Simulation summary

an O vacancy near the interface of SiO2 on 4H-SiC(11-20), 0.0 Å into the amorphous SiO2 from interface 1, total charge +1, reaction: Si-H-Si → Si-Si + H on a nearby anion by r²SCAN (remark: one path at one site in one model; only H's modes are counted; not checked against measurements) -> ΔZPE of the forward barrier for H -0.067 eV, ZPE correction to Ea,fwd with D in place of H -0.047 eV, change in reverse barrier height due to zero-point energy, H case -0.153 eV, ΔZPE of the reverse barrier with deuterium -0.108 eV, ZPE correction to the reaction energy (H) 0.086 eV, zero-point vibrational energy (ZPVE) correction to the energy of reaction, deuterium case 0.061 eV
dangling bond of C3≡Si• type near the Al2O3/4H-SiC(0001) interface, 0.8 Å into the 4H-SiC from interface 1, the Si face, (0001), of 4H-SiC against Al2O3, total charge 0, reaction: Si• + HCl → Si-Cl + H by r²SCAN (remark: one path at one site in one model; the start was held apart, and is no minimum; a doubtful saddle; no saddle lies above both ends; the path dips below its end; only H's modes are counted; not checked against measurements) -> ΔZPE of the forward barrier for H 0.000 eV, ZPE correction to Ea,fwd with D in place of H 0.000 eV, change in reverse barrier height due to zero-point energy, H case 0.156 eV, ΔZPE of the reverse barrier with deuterium 0.110 eV, ZPE correction to the reaction energy (H) -0.156 eV, zero-point vibrational energy (ZPVE) correction to the energy of reaction, deuterium case -0.110 eV
Si3≡Si• dangling bond near the SiO2/Si(001) interface, 0.7 Å into the Si from interface 2, total charge +1, reaction: Si-H → bare Si + H in a nearby bond by r²SCAN (remark: one path at one site in one model; the products have a lower arrangement; only H's modes are counted; the same calculation in HSE06 missed its lab check) -> ΔZPE of the forward barrier for H -0.066 eV, ZPE correction to Ea,fwd with D in place of H -0.047 eV, change in reverse barrier height due to zero-point energy, H case -0.088 eV, ΔZPE of the reverse barrier with deuterium -0.062 eV, ZPE correction to the reaction energy (H) 0.022 eV, zero-point vibrational energy (ZPVE) correction to the energy of reaction, deuterium case 0.015 eV
an As dangling bond (backed by three Ga) near the interface of HfO2 on GaAs(110), 1.3 Å into the GaAs from interface 1, the upper (110) face of GaAs against HfO2, total charge +1, reaction: As-H + H on an anion → bare As + H2 by r²SCAN (remark: one path at one site in one model; HSE06 and r2SCAN have different tops; only H's modes are counted; not checked against measurements) -> ΔZPE of the forward barrier for H -0.151 eV, ZPE correction to Ea,fwd with D in place of H -0.107 eV, change in reverse barrier height due to zero-point energy, H case -0.052 eV, ΔZPE of the reverse barrier with deuterium -0.037 eV, ZPE correction to the reaction energy (H) -0.099 eV, zero-point vibrational energy (ZPVE) correction to the energy of reaction, deuterium case -0.070 eV